crystal; symmetry; method; net spin moment [μ_B/atom]
CoMoOF₅; P1; r2SCAN+U+rVV10; 0.00
SrSn₃Se₄; Pm-3m; r2SCAN+rVV10; 0.00
Zn₄SnO₅; Iba2; r2SCAN+rVV10; 0.00
ZnRuF₇; C2/m; r2SCAN+rVV10; 0.00